Crystal  Case  Functional  Remark  Result
a-InGaZnO4 (cooling rate 270 K/ps)  O atom (bonded to 1 In and 2 Ga; 2.71 Å from the defect) at an O vacancy holding one H (charge +1; as H on metal; the missing O was bonded to 1 In, 1 Ga and 2 Zn; nearest metals Zn at 1.6 Å, In at 2.2 Å, Zn at 2.6 Å, Ga at 3.1 Å and In at 3.4 Å)  LAK on r²SCAN geometries  such values missed their lab check; a learned potential made the glass; includes a lasting rearrangement of the glass  nuclear quadrupole coupling constant C_Q of ¹⁷O 4.70 MHz
In-Ga-Zn oxide (amorphous, 1:2:1 metal atomic ratio)  O atom (bonded to 1 In and 2 Ga at 1.82 to 2.13 Å), pristine, quenched model 2  r2SCAN  such values missed their lab check; a learned potential made the glass  nuclear quadrupole coupling constant C_Q of ¹⁷O 4.85 MHz; electric field gradient asymmetry parameter 0.29
amorphous In-Ga-Zn oxide (In:Ga:Zn = 1:1:2)  O atom (of a hydroxyl; neighbours Ga at 1.88 Å (which has 4 O), In at 2.15 Å (4 O); H at 0.966 Å; 0.97 Å from the defect) at interstitial H (charge -1; as a hydroxyl; nearest metals Ga at 2.4 Å, In at 2.6 Å, Zn at 2.9 Å, Ga at 3.1 Å and Ga at 3.3 Å)  HSE06 on r²SCAN geometries  such values missed their lab check; a learned potential made the glass; metals trap two of the electrons, and in HSE06 such forms are almost never as stable as charge +1; includes a lasting rearrangement of the glass  nuclear quadrupole coupling constant C_Q of ¹⁷O -6.98 MHz; electric field gradient asymmetry parameter 0.79
amorphous In-Ga-Zn oxide (In:Ga:Zn = 1:1:4)  O atom (bonded to 1 Ga and 2 Zn; to 1 In, 1 Ga and 2 Zn without the defect; 2.83 Å from the defect) at an O vacancy holding one H (charge -1; as H on metal; the missing O was bonded to 1 In and 2 Zn; nearest metals Zn at 1.9 Å, Zn at 1.9 Å, In at 2.5 Å, Zn at 3.0 Å and Ga at 3.1 Å)  LAK on r²SCAN geometries  such values missed their lab check; a learned potential made the glass; metals trap two of the electrons, and in HSE06 such forms are almost never as stable as charge +1; includes a lasting rearrangement of the glass  nuclear quadrupole coupling constant C_Q of ¹⁷O 3.67 MHz